Computed values

B8CaH4O15 (P2_1, #4) was studied in r²SCAN, where its electron density of states mass equals 0.66 m_e, its effective density of conduction states at 300 K equals 1.3e+19 per cm³, its distance to the next conduction band equals 1.13 eV, its hole mass equals 4.8 m_e, its hole density of states mass equals 6.1 m_e and its effective density of valence states at 300 K equals 3.7e+20 per cm³.

Within r²SCAN, GaAsO4·H2O (C2/c) is found to have an electron density of states mass of 0.42 m_e, an effective density of conduction states at 300 K of 6.8e+18 per cm³, a distance to the next conduction band of 2.23 eV, a hole mass of 2.4 m_e, a hole density of states mass of 2.2 m_e and an effective density of valence states at 300 K of 8.3e+19 per cm³.

Within r²SCAN, O6Sr2TeZn (C2/m, #12) is found to have an electron density of states mass of 0.36 m_e, an effective density of conduction states at 300 K of 5.5e+18 per cm³, a distance to the next conduction band of 3.98 eV, a hole mass of 1.9 m_e, a hole density of states mass of 5.0 m_e and an effective density of valence states at 300 K of 2.8e+20 per cm³.

Li3S4V (P-43m, #215) was studied in r2SCAN+rVV10, where its electron density of states mass equals 3.7 m_e, its effective density of conduction states at 300 K equals 1.8e+20 per cm³, its distance to the next conduction band equals 0.00 eV, its hole mass equals 1.9 m_e, its hole density of states mass equals 4.5 m_e and its effective density of valence states at 300 K equals 2.4e+20 per cm³.

Within r2SCAN+rVV10, Mo2O11Sb2 (R-3m, #166) is found to have an electron density of states mass of 2.2 m_e, an effective density of conduction states at 300 K of 8.1e+19 per cm³, a distance to the next conduction band of 0.96 eV, a hole mass of 3.6 m_e, a hole density of states mass of 5.3 m_e and an effective density of valence states at 300 K of 3.1e+20 per cm³.

Within r2SCAN+rVV10, GeMnRb2S4 (Fddd, #70) is found to have an electron density of states mass of 0.71 m_e, an effective density of conduction states at 300 K of 1.5e+19 per cm³, a distance to the next conduction band of its spin of 0.08 eV, a hole mass of 21 m_e, a hole density of states mass of 10 m_e and an effective density of valence states at 300 K of 8.1e+20 per cm³.

Within r²SCAN, Ge2HfO6 (C2/c, #15) is found to have an electron density of states mass of 0.57 m_e, an effective density of conduction states at 300 K of 1.1e+19 per cm³, a distance to the next conduction band of 1.57 eV, a hole mass of 3.6 m_e, a hole density of states mass of 5.3 m_e and an effective density of valence states at 300 K of 3.1e+20 per cm³.

As2Te2S (P-1) was studied in r2SCAN+rVV10, where its electron density of states mass equals 0.69 m_e, its effective density of conduction states at 300 K equals 1.5e+19 per cm³, its distance to the next conduction band equals 0.66 eV, its hole mass equals 0.76 m_e, its hole density of states mass equals 1.3 m_e and its effective density of valence states at 300 K equals 3.8e+19 per cm³.

Tl3MnIn3Cl8 (R-3m) was studied in r2SCAN+U+rVV10, where its electron density of states mass equals 0.29 m_e, its effective density of conduction states at 300 K equals 3.9e+18 per cm³, its distance to the next conduction band of its spin equals 0.38 eV, its distance to the conduction bottom of the other spin equals 0.01 eV, its hole mass equals 0.68 m_e and its hole density of states mass equals 0.69 m_e.

Within r2SCAN+rVV10, antiperovskite NSbSr3 is found to have an electron density of states mass of 0.50 m_e, an effective density of conduction states at 300 K of 8.8e+18 per cm³, a distance to the next conduction band of 0.00 eV, a hole mass of 0.45 m_e, a hole density of states mass of 0.83 m_e and an effective density of valence states at 300 K of 1.9e+19 per cm³.

Within r²SCAN, ordered K1.5Na0.5SeO3 (P-3m1, #164) is found to have an electron density of states mass of 1.9 m_e, an effective density of conduction states at 300 K of 6.6e+19 per cm³, a distance to the next conduction band of 0.73 eV, a hole mass of 11 m_e, a hole density of states mass of 10 m_e and an effective density of valence states at 300 K of 8e+20 per cm³.

Within r2SCAN+U+rVV10, I4MnRb2 (P2_1/m, #11) is found to have an electron density of states mass of 11 m_e, an effective density of conduction states at 300 K of 8.7e+20 per cm³, a distance to the next conduction band of its spin of 0.01 eV, a hole mass of 1.6 m_e, a hole density of states mass of 2.9 m_e and an effective density of valence states at 300 K of 1.2e+20 per cm³.

Within r²SCAN, LaN4NdPr2 (P2/m, #10) is found to have an electron density of states mass of 0.40 m_e, an effective density of conduction states at 300 K of 6.4e+18 per cm³, a distance to the next conduction band of 0.00 eV, a hole mass of 0.40 m_e, a hole density of states mass of 0.83 m_e and an effective density of valence states at 300 K of 1.9e+19 per cm³.

Mg(OH)Cl (P63mc) was studied in r2SCAN+rVV10, where its electron density of states mass equals 0.41 m_e, its effective density of conduction states at 300 K equals 6.6e+18 per cm³, its distance to the next conduction band equals 1.81 eV, its hole mass equals 2.1 m_e, its hole density of states mass equals 4.6 m_e and its effective density of valence states at 300 K equals 2.4e+20 per cm³.

C16H10N2OS (P-1, #2) was studied in r2SCAN+rVV10, where its electron density of states mass equals 12 m_e, its effective density of conduction states at 300 K equals 1.1e+21 per cm³, its distance to the next conduction band equals 0.08 eV, its hole mass equals 14 m_e, its hole density of states mass equals 8.7 m_e and its effective density of valence states at 300 K equals 6.4e+20 per cm³.

Ba2MgGe2O7 (P-421m) was studied in r²SCAN, where its electron density of states mass equals 0.42 m_e, its effective density of conduction states at 300 K equals 6.8e+18 per cm³, its distance to the next conduction band equals 1.78 eV, its hole mass equals 11 m_e, its hole density of states mass equals 17 m_e and its effective density of valence states at 300 K equals 1.8e+21 per cm³.